Task: estimate the PBEsol ΔSCF on r2SCAN+rVV10 geometries result for an O atom (in C7H11HfO2; bonded to C and Hf; accepting an H bond from O) of the adsorbed product of the step O-Hf(MeCp)2(OMe)* + H2O → O-Hf(MeCp)(OH)(OMe)* + MeCpH (earlier: Hf(MeCp)2Me(OMe) binds at O-H and loses Me as CH4) on (101) surface of α-cristobalite SiO₂ with a single-silanol density of 4.9 nm⁻² (surface concentration Γ = 0.61 nm⁻²) (remark: its lab check passed, but had no case like this; the product may have lower forms).
Answer: core-level O 1s binding energy (from the vacuum level of the adsorbate-free surface, calibrated to one measured line) 537.40 eV and core-level O 1s binding-energy shift (relative to the substrate's own line) -0.54 eV